B27 TiSi by DFT-r2SCAN → R at λ = 450 nm 45 %, R at λ = 550 nm 49 %, R at λ = 633 nm 52 %, R at λ = 650 nm 52 %